DFT results

Q: What does HSE06 on r2SCAN+rVV10 geometries give for a free-standing (001) film of 6 cation layers cut from tetragonal (P42/nmc) HfO2 (indexed on a 3.6 × 3.6 × 5.2 Å cell, with 2 HCl taken up on each face per 25 Å² cell) (remark: not checked against measurements; the bare film is only metastable)?
A: The energy change from the bare film (per HCl taken up, negative if favorable) is -1.102 eV.

Task: estimate the one-shot HSE06 on r2SCAN+rVV10 orbitals and geometries result for a free-standing (011) film of 8 cation layers cut from polar orthorhombic (Pca21) Hf0.5Zr0.5O2 (polar axis c, Hf and Zr in alternate planes, with 1 × (OH⁻ added on the positive face and H⁺ added on the negative face) per 37 Å² cell) (remark: not checked against measurements; the bare film is only metastable).
Answer: energy change from the bare film (per pair of charges put on the faces, taking up H2O, negative if favorable) -2.592 eV

Q: What does r2SCAN on r2SCAN+rVV10 geometries give for a free-standing (110) film of 6 cation layers cut from tetragonal (P42/nmc) ZrO2 (indexed on a 3.6 × 3.6 × 5.2 Å cell, with 1 × (O replaced by NH) on each face per 26 Å² cell) (remark: not checked against measurements; the bare film is only metastable; it may have no barrier to the lower form; only metastable)?
A: The energy change from the bare film (per O replaced by NH, taking up NH3 and giving off H2O, negative if favorable) is 1.005 eV.